formula  symmetry  case  functional  remark  result  lab value
tetragonal Ni2Cu4Ti2B  No. 139  -  HISS  -  D(E) averaged from about 0.2 eV below to about 0.2 eV above E_F 0.587 states/eV per atom  -
NaCl-type BaO  -  -  GGA-PBEsol  -  polycrystalline longitudinal sound velocity 4.571 km/s; v_t (polycrystal) 2.474 km/s; Debye temperature Θ_D from the average sound velocity 299.5 K  longitudinal speed of sound = 4.489 km/s (rock salt, 280 K, adiabatic, Hill average of single-crystal constants, ultrasonic pulse), transverse speed of sound = 2.473 km/s (rock salt, 280 K, adiabatic, Hill average of single-crystal constants, ultrasonic pulse), Debye temperature = 297 K (rock salt, 296 K, from elastic constants, Hill average of single-crystal constants)
monoclinic ordered Hf0.5Ti0.5SeTe  No. 10  uniaxially strained by +1% along [010]  r2SCAN+D3(BJ)  -  mean atomic volume 26.6 Å3/atom  -
rhombohedral ordered Sr0.25Ba0.75S  No. 166  -  SevenNet-0 (machine-learned potential)  -  lowest optical-branch frequency at the BZ center (negative for an imaginary mode) 50.46 cm⁻¹  -
tetragonal RuCs2Br2Cl4  No. 139  -  MACE-MPA-0 (machine-learned potential)  -  mean atomic volume 35.1 Å3/atom  -
monoclinic Nb2Sc2O7  No. 12  -  HSE  -  bulk elastic modulus 149 GPa  -
CaWSe4  I41/a  -  GGA-PBEsol  -  effective mass of electrons 0.76 m₀  -
tetragonal Zn3Hg2Pt  No. 123  -  LDA  doubtful: it relaxed to a cell whose proportions differ from the given one's by over 8%  lowest optical-branch frequency at the BZ center (negative for an imaginary mode) 48.16 cm⁻¹  -